The (100) surface of Al3B2As5 in Imm2 (3.7 Å film) was studied in PBEsol+D3, where its ionization potential (IP) equals 5.3 eV.

Within HSEsol, a sheet of HfZr2S3Se3 (remark: doubtful) is found to have an ionization potential (IP) of 6.4 eV.

Measurements on MoTe2 (P63/mmc) find an ionisation energy of 4.9 eV ((0001) face, photoemission). Within HSE12, a sheet of MoTe2 in P-6m2 (4 layers) is found to have an ionization potential (IP) of 5.2 eV.

Within LDA+U, the (11-20) face of trigonal LiCrSe₂ in P-3m1 (10.9 Å thick layer) is found to have an ionization potential (IP) of 5.5 eV.

The (11-20) face of trigonal CaAlSiH in P3m1 (10.3 Å thick layer) was studied in DFT-LDA, where its ionization potential (IP) equals 4.5 eV.

Within DFT (PBEsol), the (001) surface of BiRhO3 in Pnma (10.6 Å film) (remark: doubtful: the cells may differ in a second way, such as a distortion that only some of them made, so their differences needn't come from the stated change) is found to have an ionization potential (IP) of 4.7 eV.

The (101) face of tetragonal ordered Li₂S₀.₅Se₀.₅ in P4/mmm (6.7 Å thick layer) was studied in vdW-DF2, where its ionization potential (IP) equals 4.9 eV.

Within hybrid DFT (HSE06), a film with its surfaces parallel to the (010) planes of LiFePb₂O₆ (ca. 8 Å thick, in the ordered crystal's own setting, outermost Pb sites occupied by Sn) is found to have an ionization potential (IP) of 5.8 eV.

Within HISS, a film with its surfaces parallel to the (001) planes of AuBiO₂ (ca. 12 Å thick, in the ordered crystal's own setting, outermost Bi sites occupied by Y) is found to have an ionization potential (IP) of 5.1 eV.

An ultrathin sheet of monoclinic ordered Sn₀.₅Ge₀.₅S₀.₇₅Se₁.₂₅ in Pm (3-layer slab) was studied in MVS (remark: doubtful), where its ionization potential (IP) equals 6.8 eV.

Within hybrid DFT (HSE06), the (010) face of monoclinic NaNiO₂ in P2₁/c (4.5 Å thick layer) is found to have an ionization potential (IP) of 4.7 eV.

When InAs (F-43m) is measured, the ionisation energy is 5.3 eV (photoemission threshold). Within WC, the (001) face of tetragonal InAs in P4₂/mnm (8.6 Å thick layer) is found to have an ionization potential (IP) of 5.1 eV.

Within HISS, the (110) face of orthorhombic Sr₂SnO₄ in Cmce (7.8 Å thick layer) is found to have an ionization potential (IP) of 6.5 eV.

P(S) in a sheet of MoSSe (substitution level 1/12) was studied in r²SCAN+D3(BJ)-ATM (remark: doubtful), where its ionization potential (IP) equals 6.1 eV.

Within rVV10, an ultrathin sheet of monoclinic CoAsO₄ in C2/m (4-layer slab) is found to have an ionization potential (IP) of 7.4 eV.

Within HSE06+D3, a sheet of Hf2TiS5Se in Cm (1 layer) is found to have an ionization potential (IP) of 6.5 eV.

Within DFT (PBEsol), the (11-20) surface of InGaZnO4 in R3m (8.3 Å film) is found to have an ionization potential (IP) of 6.1 eV.

Within r²SCAN+D3(BJ), a sheet of BiSeBr in P63mc (2 layers) (remark: doubtful) is found to have an ionization potential (IP) of 6.8 eV.

Within r²SCAN-L, an ultrathin sheet of ordered W₀.₅Mo₀.₅S₀.₅Se₁.₅ (remark: doubtful) is found to have an ionization potential (IP) of 5.6 eV.

Within BEEF-vdW, an ultrathin sheet of monoclinic PbSnS₂ in P2₁/c (3-layer slab) is found to have an ionization potential (IP) of 4.6 eV.

The (110) face of tetragonal Cs₃Au₂Br in P4/mmm (5.9 Å thick layer) was studied in hybrid DFT (HSE06), where its ionization potential (IP) equals 4.1 eV.

The (100) face of tetragonal GaAl₂P₂Sb in I-4m2 (8.0 Å thick layer) was studied in DFT (r2SCAN), where its ionization potential (IP) equals 5.1 eV.

Within rVV10, the (001) face of monoclinic BaTeSe₂ in C2/c (10.8 Å thick layer) is found to have an ionization potential (IP) of 4.9 eV.

Neutral V(Te) (next to 3 Sn) in a sheet of SnZnTe₂ (simulation box of 36 atoms) was studied in DFT (PBEsol) (remark: doubtful), where its ionization potential (IP) equals 5.3 eV.

Within hybrid DFT (HSE06), the (101) face of tetragonal Cs₂IrCl₄Br₂ in I4/mmm (11.9 Å thick layer) is found to have an ionization potential (IP) of 6.6 eV.

An ultrathin sheet of CdCl2-type NiO₂ (2-layer slab) was studied in r²SCAN+D3(BJ), where its ionization potential (IP) equals 8.6 eV.

Within r²SCAN+D3(BJ)-ATM, the (001) face of monoclinic VSiO₃ in C2/c (7.4 Å thick layer) (remark: not the ground state) is found to have an ionization potential (IP) of 4.1 eV.

Within HISS, an ultrathin sheet of Hf₃S₄Se₂ (remark: doubtful) is found to have an ionization potential (IP) of 7.0 eV.

The (100) face of tetragonal Hg₂SiS₄ in I-42m (8.7 Å thick layer) was studied in hybrid DFT (HSE06), where its ionization potential (IP) equals 6.9 eV.

Within hybrid DFT (HSE06), the (110) face of orthorhombic Sr₂Si in Pnma (4.3 Å thick layer) (remark: doubtful) is found to have an ionization potential (IP) of 2.2 eV.

The (100) face of orthorhombic KGeNO in Pca2₁ (11.5 Å thick layer) was studied in GAM, where its ionization potential (IP) equals 4.5 eV.

Within HSE12s, the (010) surface of Rb5H3Cl2 in C2/m (4.3 Å film) (remark: doubtful: the cells may differ in a second way, such as a distortion that only some of them made, so their differences needn't come from the stated change) is found to have an ionization potential (IP) of 4.4 eV.